Simulation summary

Fe<sub>2</sub>Ni<sub>2</sub>SiP (Pmc2<sub>1</sub>, #26) | GGA-PBE | mean atomic volume 11.1 A^3/atom
Ti<sub>5</sub>Cr<sub>2</sub>N<sub>7</sub> (titanium chromium nitride) (C2/m, #12), C2/m-type order, 33% pairs of dissimilar atoms | GGA-PBE (remark: doubtful: it includes the strain energy of another functional's geometry) | energy relative to the C2/m ordering with 38% unlike pairs -10.84 meV/atom
Hf<sub>3</sub>Si<sub>3</sub>N<sub>8</sub> (R3, #146) | GGA-PBEsol | theoretical E<sub>g</sub> 2.72 eV
InNaO (indium sodium oxide) (P4/mmm, #123) | GGA-PBE | formation enthalpy -0.91 eV per atom
γ-lithium metaaluminate | PBE0@PBE | theoretical E<sub>g</sub> 7.21 eV
MgZnSeTe (R3m, #160) | GGA-PBEsol | static k value 9.2
TiSiO4 (P63mc) | GGA-PBE | formation enthalpy -2.93 eV per atom
rhodochrosite (manganese(II) carbonate), +2% (10-10) biaxial strain, out-of-plane dimension fixed | GGA-PBEsol | largest on-site spin moment 4.477 μB | elastic strain energy 5.143 meV/atom | mean biaxial stress (tension positive) 4.339 GPa [observed: unstrained MnCO3 (calcite, R-3c): ordered moment = 5 μB (for Mn)]
Pb<sub>2</sub>ZrTiO<sub>6</sub> (PZT 50/50) (Pmm2, #25), space group Pmm2 prior to optimization | GGA-PBEsol | theoretical E<sub>g</sub> 2.26 eV
MnTe (manganese(II) telluride) (P6<sub>3</sub>/mmc, #194), [11-20], [0001] shear strain component = +6.75% | GGA-PBEsol | average nearest-neighbor distance 2.710 angstrom | distance from manganese to the closest atom in its first coordination shell 2.710 angstrom | maximum first-shell bond length around manganese 3.122 angstrom
TaNb<sub>3</sub>As<sub>2</sub>N<sub>2</sub> (Cm, #8) | MACE-MPA-0 (machine-learned potential) (remark: doubtful: it relaxed to a cell whose proportions differ from the given one's by over 8%; without LO-TO splitting) | highest optical phonon frequency at Γ 405 1/cm
Li<sub>5</sub>NCl<sub>2</sub> (R-3m, #166), +1.5% [1-100] uniaxial strain, lateral dimensions fixed | HSE06 hybrid DFT | theoretical E<sub>g</sub> 3.14 eV
HgGeN<sub>2</sub> (P-6m2, #187) | PBE+D3(BJ) | formation enthalpy 1.24 eV per atom
α-Ga2O3 (R-3c), -2.4% biaxial strain in the (0001) plane | GGA-PBEsol | elastic strain energy 16.80 meV/atom | mean biaxial stress (tension positive) -11.83 GPa
MgSiO<sub>3</sub> (magnesium metasilicate) (Cm, #8), -0.75% (100) biaxial strain | GGA-PBEsol | maximum first-shell bond length around magnesium 2.297 angstrom | strain along the (100) plane normal 2.398 %
NbW3S8 (Pmm2) | r2SCAN meta-GGA | average DOS within approximately ±0.4 eV of the Fermi level 0.247 states/eV per atom